Al3PAs2 in #8, neutral As vacancy (V_As) (site 3 of 4), 36-atom cell, from the pure elements by PBE+D3 (remark: doubtful: it includes the strain energy of another functional's geometry) => formation energy E_f 4.19 eV